## amorphous SiO2 with 4.1 OH per nm², trichloro(propyl)silane adsorbed, 1.45 nm² cell
rev-vdW-DF2//r2SCAN+rVV10 results
remark: not checked against measurements; one patch of a glass that a learned potential made; the slab has a lower form
adsorption energy for molecular (undissociated) adsorption, negative if favorable: -0.78 eV

## Ru(0001) (clean surface), bis(ethylcyclopentadienyl)ruthenium adsorbed on a full inhibitor layer of CF3COOH (bound by CF3COOH → C2O2F3* + ½ H2; 6.3 per nm²), 1.57 nm² cell
optB88-vdW//r2SCAN+rVV10 results
remark: not checked against measurements
adsorption energy for molecular (undissociated) adsorption, negative if favorable: -1.08 eV

## amorphous HfO2 with 6.7 OH/nm², 1,2-ethanedithiol adsorbed, 1.19 nm² cell
rev-vdW-DF2//r2SCAN+rVV10 results
remark: not checked against measurements; one patch of a glass that a learned potential made
adsorption energy for molecular (undissociated) adsorption, negative if favorable: -1.08 eV

## a-Si3N4 with an areal density of 4.3 per nm² for NH2 and 4.3 per nm² for NH, MoO2Cl2 adsorbed on a full inhibitor layer of butyltrihydroxysilane (bound by Si(nBu)(OH)3 + NH2* → SiC4H11O3* + NH3; 3.4 per nm²), less one molecule per cell,, 1.16 nm² cell
ωB97M-V//r2SCAN+rVV10 results
remark: not checked against measurements; one patch of a glass that a learned potential made; the reference layer relaxed to a lower form; the slab has a lower form
adsorption energy for molecular (undissociated) adsorption, negative if favorable: -1.40 eV

## amorphous MoO3 with 4.1 OH per nm² (a model of molybdenum's native oxide), bis(ethylcyclopentadienyl)ruthenium adsorbed, 1.46 nm² cell
optB88-vdW//r2SCAN+rVV10 results
remark: not checked against measurements; an electron probably moves on adsorption; its electronic state is in doubt; one patch of a glass that a learned potential made; the adsorbed molecule is an ion
adsorption energy for molecular (undissociated) adsorption, negative if favorable: -1.64 eV

## W(110) (clean surface), bis(cyclopentadienyl)dimethylhafnium adsorbed, 1.13 nm² cell
optB88-vdW//r2SCAN+rVV10 results
remark: not checked against measurements; the adsorbed molecule has a nearly broken bond
adsorption energy for molecular (undissociated) adsorption, negative if favorable: -3.35 eV

## bare TiN(100), bis(ethylcyclopentadienyl)ruthenium adsorbed on a full inhibitor layer of 3-hexyne (bound by hexyne → C6H9* + ½ H2; 2.8 per nm²), less one molecule per cell,, 1.78 nm² cell
optB88-vdW//r2SCAN+rVV10 results
remark: not checked against measurements; its electronic state is in doubt
adsorption energy for molecular (undissociated) adsorption, negative if favorable: -1.23 eV

## Mo(110) (clean surface), trimethylindium adsorbed on a full inhibitor layer of (dimethylamino)trimethylsilane (bound by SiMe3(NMe2) → SiC5H14N* + ½ H2; 2.0 per nm²), less one molecule per cell,, 1.54 nm² cell
rev-vdW-DF2//r2SCAN+rVV10 results
remark: not checked against measurements
adsorption energy for molecular (undissociated) adsorption, negative if favorable: -0.58 eV